The Re(Al) defect in cubic ordered In0.25Al0.75As (P-43m, #215) (ordered phase of the alloy) was studied in hybrid DFT (HSE06) (remark: spin-orbit coupling matters here, and is left out; less sure for a partly filled d or f shell; a charge may not be stable), where its ε(2+/+) − Ev equals 0.18 eV and its Ec − ε(2+/+) equals 1.97 eV.
atomic F on the Sc-terminated ScSi(010) surface (axes c < a < b, 1.7 F atoms/nm², most stable site) was studied in rev-vdW-DF2, where its height h of F above the top atoms of the bare surface equals 1.61 Å, its r(F–nearest Sc) equals 2.14 Å and its Bader net atomic charge Q(F) equals -0.80 e.
One impact of a neutral 25 eV H atom on pristine Ru(0001) (perpendicular impact on a slab at 0 K, lateral offsets of 0.77 Å from an uppermost Ru and 1.30 Å from Ru lying 2.0 Å below the top, depth positive below the highest host atom) was studied in r²SCAN molecular dynamics (remark: one trajectory, not a mean; leaves out the loss to the electrons, which may be larger), where its increase in potential energy at t = 5.7 fs equals -0.84 eV, its increase in potential energy at t = 6.6 fs equals 0.56 eV, its increase in potential energy at t = 7.7 fs equals 18.39 eV, its increase in potential energy at t = 7.8 fs equals 16.67 eV, its increase in potential energy at t = 9.8 fs equals 1.71 eV and its increase in potential energy at t = 11.7 fs equals -2.55 eV.
Within DFT (r2SCAN), an O atom (bonded to 3 Ga; 2.34 Å from the defect) at interstitial H (charge -1; as H on metal; nearest metals Ga at 1.6 Å, Ga at 2.1 Å, In at 2.9 Å, Ga at 3.0 Å and Ga at 3.0 Å) in amorphous ternary oxide containing indium and gallium in a mole ratio of 1 to 5 (remark: not checked against measurements; a learned potential made the glass; usually not the lowest form at this charge; without the cell's charged background, about 0.2 eV higher per unit of positive charge; with the core hole its sign may differ) is found to have an O 1s binding energy shift in the initial-state approximation, relative to the O mean in the pristine film of -0.38 eV and an O 1s binding energy shift in the initial-state approximation, relative to the same atom without the defect of -0.14 eV.